First-principles data

[B3LYP-D4/C-PCM] hydrolysis TS of the Si-Ge bond in the SiGe cluster model SiH₂(GeH₃)-GeH₃, solvated in water, no further explicit waters, etchant at 1 mol/L, direct path with no adduct; at this point: Si-O forms, Si-Ge breaks and H transfer: Si–Ge distance to the leaving group = 3.074 Å, imag. freq. (abs. value) = 198 1/cm, forming Si–O bond distance = 1.820 Å, angle between the forming bond and the leaving-group bond = 75 °
[B3LYP-D4/C-PCM] the third transition state in the aqueous cleavage of the Si-Ge bond of SiF3-Ge(SiH3)3 (a cluster model of SiGe) by HF2⁻, 3 further explicit waters, etchant at 1 mol/L, associative path; at this point: Si-Ge breaks: Si–Ge distance to the leaving group = 3.399 Å, imag. freq. (abs. value) = 74 1/cm
[B3LYP-D4/C-PCM] second transition state in the aqueous oxidation of the Si-Ge bond of SiF3-Ge(SiH3)3 (a cluster model of SiGe) by peracetic acid, 3 further explicit waters, etchant at 1 mol/L, multistep oxidation; at this point: Si-O forms: Si–Ge distance to the leaving group = 2.409 Å, imag. freq. (abs. value) = 62 1/cm, forming Si–O bond distance = 2.341 Å, angle between the forming bond and the leaving-group bond = 84 °
[B3LYP-D4/C-PCM] IM2 in aqueous HF₂⁻/NH₄⁺ cleavage of the Si–Ge bond of the SiGe model cluster SiH(GeH₃)₂–GeH₃, 3 further explicit waters, etchant at 1 mol/L, its parts already together, associative path; at this point: with the bond broken and a new group on the center: Si–Ge distance to the leaving group = 3.536 Å, new Si–F bond length = 1.697 Å, angle between the newly formed bond and the leaving-group bond = 161 °
[B3LYP-D4/C-PCM] second transition state in the aqueous cleavage of the Si-Ge bond of Si(GeH3)(OH)2-GeH3 (a cluster model of SiGe) by HF with HCl, 3 further explicit waters, etchant at 1 mol/L, its parts already together, associative path; at this point: 2 H transfers: Si–Ge distance to the leaving group = 2.403 Å, imag. freq. (abs. value) = 415 1/cm
[B3LYP-D4/C-PCM] transition state of the first step in aqueous-phase Si-Ge cleavage of the SiGe model compound SiH(OH)₂-GeH₃ by HF plus H₃O⁺, 3 further explicit waters, etchant at 1 mol/L, its parts already together, associative path; at this point: Si-F forms and H transfer: Si–Ge distance to the leaving group = 2.393 Å, imag. freq. (abs. value) = 150 1/cm, forming Si–F bond distance = 2.045 Å, angle between the forming bond and the leaving-group bond = 81 °
[B3LYP-D4/C-PCM] the first transition state in the aqueous cleavage of the Si-Ge bond of SiH2-Ge on an edge of a ten-atom cage cut from silicon and capped with H, as on a (100) face, with Si elsewhere (a cluster model of SiGe) by OH⁻, 3 further explicit waters, etchant at 1 mol/L, direct path with no adduct; at this point: Si-O forms, Si-Ge breaks and H transfer: Si–Ge distance to the leaving group = 2.497 Å, imag. freq. (abs. value) = 366 1/cm, forming Si–O bond distance = 2.177 Å, angle between the forming bond and the leaving-group bond = 172 °
[B3LYP-D4/C-PCM] transition state in the aqueous oxidation of the Si-Ge bond of SiH2-Ge on an edge of a ten-atom cage cut from silicon and capped with H, as on a (100) face, with Si elsewhere (a cluster model of SiGe) by peracetic acid, 3 further explicit waters, etchant at 1 mol/L, one-step oxidation; at this point: Ge-O forms, Si-O forms, Si-Ge breaks, O-O breaks and H transfer (remark: a structure keeps a stray imaginary mode): Si–Ge distance to the leaving group = 2.521 Å, imag. freq. (abs. value) = 490 1/cm, forming Si–O bond distance = 1.822 Å, angle between the forming bond and the leaving-group bond = 71 °